DFT results

| Formula | Symmetry | Functional | Result |
|---|---|---|---|
| cubic cesium potassium antimonide | - | r²SCAN+rVV10 | formation energy -0.6 eV per atom |
| orthorhombic Rh4EuBH2 | #65 | r2SCAN meta-GGA | calculated band gap Eg 0.0 eV |
| triclinic Mo2Fe4O13 | #2 | r2SCAN meta-GGA | formation energy -1.7 eV per atom |
| cubic IrPdBa2O6 | #225 | r2SCAN meta-GGA | formation energy -1.7 eV per atom |